Computed values

isolated slab with 8 metal-atom layers built from bulk P21/c ZrO$_2$ in the (011) orientation, with 1 × (O added as a peroxide) on each face per 38 Å² cell by one-shot HSE06 on r2SCAN+rVV10 orbitals and geometries (remark: this method missed its lab check; the k-mesh can miss a band edge) → ionisation energy from the bulk band edge (mean of both faces) 7.99 eV
isolated slab with 8 metal-atom layers built from bulk P21/c Hf$_{0.5}$Zr$_{0.5}$O$_2$ in the (011) orientation, Hf and Zr in alternate planes, with 5 H2O taken up on each face per 38 Å² cell by one-shot HSE06 on r2SCAN+rVV10 orbitals and geometries (remark: this method missed its lab check; some molecules are loosely bound and turn easily; sensitive to the arrangement of H; the k-mesh can miss a band edge) → ionisation energy from the bulk band edge (mean of both faces) 6.54 eV